Computed values

K5PtCuO2 [P4/mmm], in the K5PtAuO2 lattice by r²SCAN (remark: doubtful: the gap is so narrow that the bands may be crossed or inverted) => calculated band gap 0.13 eV
epsilon-NbN, at p = 1.5 GPa by r²SCAN => calculated band gap 0.00 eV; vs experiment: NbN (phase not stated) at ambient pressure: band gap 0 eV (a metal, no gap)
Co2Ni3Pd3 [P2/m], uniaxial [010] strain of +2%, laterally clamped by EAM (force field) => elastic strain energy 3.587 meV per atom, tension-positive uniaxial stress 4.386 GPa
Zr2S [P6_3/mmc] by r²SCAN => V/N 20.4 Å³ per atom
ZrSe3 [P2_1/m] by LAK => calculated band gap 0.85 eV; vs experiment: optical gap 1.25 eV (ZrSe3 type)
InGa3AsSb3 [Amm2] by r²SCAN => arithmetic mean of the Voigt and Reuss shear moduli 32.81 GPa, Hill-averaged Young's modulus 81.92 GPa, VRH Poisson's ratio 0.248, empirical Vickers hardness estimate 4.954 GPa, polycrystalline longitudinal sound velocity 4.216 km s⁻¹
LiHg2TlS4 [I-42m] by PBEsol+D3(BJ) => direction-averaged hole mass m_h (harmonic mean) 0.247 m₀, arithmetic mean of the Voigt and Reuss shear moduli 10.96 GPa, Hill-averaged Young's modulus 30.65 GPa, elastic tensor component C11 54.98 GPa, elastic tensor component C12 47.34 GPa
Ba2CdSe2F2 [P-4m2] by PET-MAD-S 1.6 (machine-learned potential) => bulk modulus B_0 46 GPa